Calculated properties

Mo₂Se₃Te (C2/m, no. 12), two-dimensional crystal, 1 layer thick by HISS+SOC (remark: doubtful) => CBM depth below vacuum 4.04 eV
magnesium nitride (11-20) surface (R-3c, no. 167), 5.4 Å thin film by DFT-PBEsol => CBM depth below vacuum 2.70 eV
Tl2SeCl2Br4 (I4/m), (101) surface, 11.6 Å film by DFT-HSE06 => CBM depth below vacuum 4.47 eV
magnesium cyanamide (11-20) surface (P6₃/mmc, no. 194), 4.9 Å thin film by DFT-PBEsol => CBM depth below vacuum 2.17 eV
Zn₂HfO₄ (010) surface (Pbam, no. 55), 9.6 Å thin film by DFT-r2SCAN => CBM depth below vacuum 2.76 eV
MgCd₅Te₆ (010) surface (Cm, no. 8), 6.9 Å thin film by DFT-r2SCAN => CBM depth below vacuum 3.57 eV
barium hexafluorosilicate (11-20) surface (R-3m, no. 166), 10.8 Å thin film by DFT-PBEsol => CBM depth below vacuum 1.49 eV
RbNbAsO₅Cl (100) surface (P4/nmm, no. 129), 6.7 Å thin film by DFT-HSE06 => CBM depth below vacuum 2.85 eV